First-principles data

formula; space group; case; experiment; functional; remark; result
TiWS2Se2; No. 164; 6 GPa; -; GFN1-xTB (tight binding); without LO-TO splitting; highest-frequency Γ mode without LO–TO splitting 410 cm^-1
Sr2Fe2OS2F2; No. 139; -; -; r2SCAN meta-GGA; -; calculated bandgap energy 0.00 eV
hexagonal boron nitride; -; 2 GPa; "BN (3-coordinated, P63/mmc) at ambient pressure: refractive index 1.952 (at 589 nm, mean over crystal directions); BN (hexagonal, P63/mmc) at ambient pressure: exciton binding energy 130 meV"; HSE06+BSE; -; "ground-state direct-exciton binding energy 0.676 eV; E_opt (first bright exciton) 5.259 eV; index of refraction n at a wavelength of 589 nm accounting for electron-hole attraction 2.210"
Nb5Zn; No. 65; -; -; HSE06 hybrid DFT; -; lowest Γ-point phonon frequency excluding acoustic modes (imaginary reported as negative) 105.7 cm^-1